| Formula | Symmetry | Case | Theory | Remark | Result |
|---|---|---|---|---|---|
| diffusion of the pair of substitutional Ge and a vacancy on Si sites along the Σ5 (001) twist grain boundary in diamond-cubic Si | - | net charge 0 e | HSE06 | not checked against measurements | migration barrier Em, [310] direction 2.33 eV; minimum migration barrier over directions, relative to the bulk value 1.72 eV; migration barrier in the easiest direction minus the bulk's, plus the segregation energy -0.86 eV |
| nickel disilicide (NiSi2) | Fm-3m, #225 | vacancy-assisted Y migration, on the Ni sublattice, in a pair with one Ni vacancy | PBEsol on r2SCAN geometries | not checked against measurements; activation energies built on it missed their lab check | 3D migration barrier 3.30 eV; highest transition-state energy among the impurity hops, referenced to the ground-state impurity–vacancy complex 3.18 eV |
| diffusion of the interstitial N along the Σ5 (310)[001] symmetric tilt grain boundary in θ-CuAl2 | - | - | r2SCAN | not checked against measurements | migration barrier Em, [001] direction 1.33 eV; migration barrier Em, [1-30] direction 2.59 eV; minimum migration barrier over directions, relative to the bulk value -0.44 eV; migration barrier in the easiest direction minus the bulk's, plus the segregation energy -0.60 eV |
| diffusion of the interstitial H along the coincidence interface of IrAl(110) with O-terminated α-quartz SiO2(0001) | - | 10:6 supercell match, relative rotation 0°, with the strain (1.4% and -0.6%) applied to SiO2 | RPBE | the same calculation in r2SCAN missed its lab check; an idealized interface | migration barrier Em, [001] direction 1.24 eV; migration barrier Em, [1-10] direction 0.84 eV; minimum migration barrier over directions, relative to the bulk value 0.29 eV; migration barrier in the easiest direction minus the bulk's, plus the segregation energy -2.08 eV |
| titanium diboride (TiB2) | P6/mmm, #191 | vacancy-assisted Ge migration, on the Ti sublattice, in a pair with one Ti vacancy | PBEsol on r2SCAN geometries | not checked against measurements; activation energies built on it missed their lab check | barrier to migration parallel to the (001) plane 4.91 eV; upper-bound activation energy for migration in three dimensions 8.44 eV; highest transition-state energy among the impurity hops, referenced to the ground-state impurity–vacancy complex 4.91 eV |
| niobium(III) nitride (NbN) | P-6m2, #187 | vacancy-assisted Be migration, on the N sublattice, in a pair with one N vacancy | PBEsol on r2SCAN geometries | not checked against measurements; activation energies built on it missed their lab check | barrier to migration parallel to the (001) plane 3.04 eV; upper-bound activation energy for migration in three dimensions 5.72 eV; highest transition-state energy among the impurity hops, referenced to the ground-state impurity–vacancy complex 0.68 eV |
| Ti3SiC2 | P63/mmc | Mn migration by the vacancy mechanism, on Si's site, paired with a vacancy of Si | r2SCAN | not checked against measurements; activation energies built on it missed their lab check | barrier to migration parallel to the (001) plane 0.75 eV; highest transition-state energy among the impurity hops, referenced to the ground-state impurity–vacancy complex 0.75 eV |
| titanium (Ti) | P63/mmc, #194 | vacancy-assisted Sc migration, on the Ti sublattice, in a pair with one Ti vacancy | RPBE on r2SCAN geometries | not checked against measurements; a structure wasn't relaxed in its final electronic state | 3D migration barrier 0.61 eV; highest transition-state energy among the impurity hops, referenced to the ground-state impurity–vacancy complex 0.29 eV; binding energy of the solute–vacancy pair (positive values mean binding) 0.14 eV |
| Os | P63/mmc | Li migration by the vacancy mechanism, on Os's site, paired with a vacancy of Os | r2SCAN | not checked against measurements | 3D migration barrier 2.79 eV; highest transition-state energy among the impurity hops, referenced to the ground-state impurity–vacancy complex 0.74 eV; binding energy of the solute–vacancy pair (positive values mean binding) 0.22 eV |
| diffusion of the interstitial C along the coincidence interface of tetragonal MoSi2(110) with Ta-terminated WC-type TaN(0001) | - | 4:9 supercell match, relative rotation 0.1°, with the strain (2.8% and 2.5%) applied to TaN | RPBE | the same calculation in r2SCAN missed its lab check; an idealized interface | migration barrier Em, [-111] direction 1.89 eV; Em in the plane, perpendicular to [-111] 2.03 eV; minimum migration barrier over directions, relative to the bulk value 1.53 eV; migration barrier in the easiest direction minus the bulk's, plus the segregation energy -2.31 eV |
| IrO2 | P42/mnm | Ge migration by the vacancy mechanism, on Ir's site, paired with a vacancy of Ir | optB86b-vdW on r2SCAN geometries | not checked against measurements; activation energies built on it missed their lab check | activation energy for migration in the [1-10] direction 4.55 eV; upper-bound activation energy for migration in three dimensions 4.55 eV; highest transition-state energy among the impurity hops, referenced to the ground-state impurity–vacancy complex 3.16 eV |
| IrAl | Pm-3m, #221 | vacancy-assisted Co migration, on the Al sublattice, in a pair with one Al vacancy | optB86b-vdW on r2SCAN geometries | not checked against measurements; activation energies built on it missed their lab check | 3D migration barrier 2.68 eV; highest transition-state energy among the impurity hops, referenced to the ground-state impurity–vacancy complex 2.68 eV |
| diffusion of the pair of substitutional As and a vacancy on Si sites in bulk MnP-type NiSi | - | - | r2SCAN | not checked against measurements | Em 1.49 eV |
| V_O migration along the (100) twin boundary of monoclinic HfO2 | - | net charge 0 e | r2SCAN | this method missed its lab check; not relaxed in its magnetic state | migration barrier Em, [001] direction 1.79 eV; minimum migration barrier over directions, relative to the bulk value -0.16 eV; migration barrier in the easiest direction minus the bulk's, plus the segregation energy -0.14 eV |
| BN | F-43m | Hf migration by the interstitial mechanism, path: the lowest for long-range travel, charge +4 | HSE06 | not checked against measurements | migration energy 4.47 eV; ΔVm (> 0 if the migration barrier rises under compression) 3.3 Å^3; strain derivative of the migration barrier for biaxial strain in the (001) plane (tensile positive), minimum over orientations -232 meV/%; maximum ∂Em/∂ε_biax over orientations, (001) plane, tensile strain positive -66 meV/%; smallest signed change in migration barrier per unit tensile strain over all orientations, uniaxial stress along [110] -290 meV/%; maximum strain derivative of the migration barrier over orientations, uniaxial stress along [110] (tensile strain positive) 95 meV/% |
| ditantalum carbide (Ta2C) | P-3m1, #164 | Ru_i migration | r2SCAN | not checked against measurements | barrier to migration parallel to the (001) plane 2.92 eV; upper-bound activation energy for migration in three dimensions 3.83 eV |